isolated Cr⁰–Os⁰ atom pair, lowest electronic state found, classical scattering, repulsive part of the potential, vs. center-of-mass energy | scalar-relativistic LDA (remark: not checked against measurements) | momentum-transfer cross section (at 100 eV) 3.85 Å² | momentum-transfer cross section (at 300 eV) 2.59 Å² | momentum-transfer cross section (at 1000 eV) 1.53 Å² | momentum-transfer cross section (at 3000 eV) 0.841 Å²
gas-phase dissociation HfCpBr2 → HfBr2 + Cp | ωB97M-V//ωB97X-D3(BJ) (remark: not checked against measurements; spin-contaminated) | bond dissociation energy at 0 K 4.60 eV
AuAl2 in Fm-3m, interstitial Au | PBEsol (remark: not checked against measurements) | effective formation energy (stoichiometric crystal at 300 °C) 1.25 eV
isolated He⁰–Nb⁰ atom pair, lowest-energy electronic solution found | scalar-relativistic r²SCAN | energy of the next electron configuration found above the lowest (0.4 Å apart) 0.71 eV | energy of the next electron configuration found above the lowest (0.45 Å apart) 0.46 eV | energy of the next electron configuration found above the lowest (0.5 Å apart) 0.28 eV | energy of the next electron configuration found above the lowest (0.6 Å apart) 0.08 eV | energy of the next electron configuration found above the lowest (0.7 Å apart) 0.01 eV | energy of the next electron configuration found above the lowest (0.8 Å apart) 0.11 eV